{"compound": "AgSbZn", "space_group": "#186", "method": "PBEsol", "calculated band gap [eV]": 0.00}
{"compound": "NbRh₂Zr₂", "space_group": "#71", "system": "in the unit cell of Zr₂NbCo₂", "method": "HSE06", "calculated band gap [eV]": 0.00}
{"compound": "Cd5Hg3S8", "space_group": "P3m1", "method": "HSE06", "calculated band gap [eV]": 1.24}
{"compound": "C₆H₁₈F₂N₂Pd", "space_group": "#12", "method": "optB88-vdW", "calculated band gap [eV]": 2.34}
{"compound": "CS₂", "space_group": "#136", "system": "P = 4 GPa", "method": "SOGGA11-X", "calculated band gap [eV]": 4.69}
{"compound": "GeNiTa", "space_group": "#189", "method": "LDA (VWN)", "calculated band gap [eV]": 0.00}
{"compound": "Cl₆InPbSc", "space_group": "#149", "method": "DSH", "calculated band gap [eV]": 5.08}
{"compound": "KSbF6", "space_group": "Fm-3m", "system": "+1.5% uniaxial strain along [001]", "method": "HSE06@PBE", "calculated band gap [eV]": 7.82}
{"compound": "Ag₃Pt₅", "space_group": "#38", "system": "under biaxial strain of +0.5% in the (001) plane", "method": "r2SCAN", "calculated band gap [eV]": 0.00}
{"compound": "GaAlN2", "space_group": "Cm", "system": "-2.4% biaxial strain in the (001) plane", "method": "PBEsol", "calculated band gap [eV]": 3.04}
{"compound": "Ga₃InP₂Sb₂", "space_group": "#35", "system": "uniaxial strain ∥ [100]: -1.5%", "method": "HSE06", "calculated band gap [eV]": 0.47}
{"compound": "LuMg2La", "space_group": "Fm-3m", "method": "HSE06", "calculated band gap [eV]": 0.00}
{"compound": "GaMnNiPt", "space_group": "#216", "system": "P = 8 GPa", "method": "LDA", "calculated band gap [eV]": 0.00}
{"compound": "spinel Co₂MgO₄", "method": "HSE06", "calculated band gap [eV]": 4.13}
{"compound": "V5Se2", "space_group": "I4/mmm", "system": "+4.5% shear strain between [100] and [001]", "method": "PBEsol+DMFT", "calculated band gap [eV]": 0.00}
{"compound": "BaCdGa₂Pt", "space_group": "#119", "system": "in the unit cell of BaPtZnGa₂", "method": "BLYP", "calculated band gap [eV]": 0.00}
{"compound": "Co₂Hf₂InIr₂Zn", "space_group": "#115", "method": "TPSS", "calculated band gap [eV]": 0.00}
{"compound": "BiCaCoLa₂", "space_group": "#74", "system": "under biaxial strain of -0.5% in the (001) plane", "method": "r2SCAN", "calculated band gap [eV]": 0.00}
{"compound": "L12 Al₃Ti", "system": "under biaxial strain of -0.75% in the (001) plane", "method": "PBEsol", "calculated band gap [eV]": 0.00, "experiment": "unstrained Al3Ti (phase not stated): band gap = 0 eV (metallic, no gap)"}
{"compound": "BeSb₂Si", "space_group": "#39", "method": "HSE06", "calculated band gap [eV]": 0.68}
{"compound": "rock-salt BaS", "system": "under biaxial strain of +1.6% in the (111) plane", "method": "GW (G₀W₀@HSE06)", "calculated band gap [eV]": 3.86, "experiment": "unstrained BaS (rock salt, Fm-3m): band gap = 3.8 eV (indirect)"}
{"compound": "Al2BP2As", "space_group": "I-4m2", "method": "PBEsol", "calculated band gap [eV]": 0.56}
{"compound": "OPbSn₃", "space_group": "#63", "method": "PBEsol", "calculated band gap [eV]": 0.00}
{"compound": "hexagonal Si₂Y", "system": "uniaxial strain ∥ [0001]: +2%, transverse dimensions constant", "method": "PBEsol", "calculated band gap [eV]": 0.00, "experiment": "unstrained Si2Y (phase not stated): band gap = 0 eV (metallic, no gap)"}